LiSr2Pd2 [Immm]
functional: DFT-r2SCAN
intrinsic resistivity at 300 K: 11 uOhm cm